Computed values

* AsInO$_{3}$ (Pna2$_{1}$): vdW-DF-cx (remark: doubtful: it includes the strain energy of another functional's geometry) energy of formation -1.35 eV per atom
* Al6As5Sb (P-4m2): TM volume 23.6 Å³ per atom